DFT results

The reaction [C6H5N]H* + RuCp2 → [C6H5N]Ru(C5H5)* + CpH (RuCp2 = bis(cyclopentadienyl)ruthenium) at a full inhibitor layer of aniline (bound by aniline → C6H6N* + ½ H2; 1.9 per nm²) on bare Ru(0001) (1.57 nm² cell) was studied in r2SCAN+rVV10, where its d_TS(H–C), reacting atoms equals 1.30 angstrom, its d_TS(Ru–N), reacting atoms equals 2.05 angstrom, its d_TS(N–H), reacting atoms equals 1.49 angstrom, its reacting Ru-C distance at the transition state, shortest of 5 equals 2.14 angstrom and its longest of 5 reacting Ru–C distances in the TS geometry equals 3.20 angstrom.
The hydrogen interstitial complexed with an aluminum-on-hafnium substitution in monoclinic hafnia in No. 14 (+1 charge state, S = 1/2, symmetry close to C1) was studied in DD-PBE0 on HSE06 geometries (remark: a lower, rearranged state exists), where its spin population summed over all Al atoms equals 0.00 electrons, its spin population summed over all H atoms equals 0.00 electrons, its spin population summed over all Hf atoms equals -0.03 electrons and its spin population summed over all O atoms equals 1.03 electrons.
Within r2SCAN ΔSCF on r2SCAN+rVV10 geometries, a C atom (in C2H8NOSi; bonded to 3 H and N; one of 2 alike) of the adsorbed product of the step O-SiH(NMe2)2* + H2O → O-SiH(NMe2)(OH)* + HNMe2 (earlier: SiH(NMe2)3 binds at O-H and loses NMe2 as HNMe2) on amorphous SiO2 with 4.1 OH per nm² (coverage 0.69 per nm²) (remark: not checked against measurements; one small patch, and a learned potential made the glass; the surface is metastable, as it has a lower form; the product may have lower forms) is found to have an E_B(C 1s) − E_B(C 1s, C bonded to 3 H and N in gas-phase SiH(NMe2)3) of 0.22 eV, a C 1s core-electron binding-energy shift excluding final-state relaxation, relative to C coordinated by 3 H and N in gas-phase SiH(NMe₂)₃ of 0.65 eV and a final-state (screening) part of the C 1s shift (relative to C bonded to 3 H and N in gaseous SiH(NMe2)3) of -0.43 eV.
A Ga atom (neighbours O at 1.84, 1.84, 1.86 and 1.87 Å; nearest metal Zn at 3.09 Å) in am-InGaZnO₄ (no defects, quench #1) was studied in r2SCAN ΔSCF (remark: not checked against measurements; a learned potential made the glass), where its ΔBE(Ga 2p) relative to the Ga mean in the defect-free film equals -0.04 eV.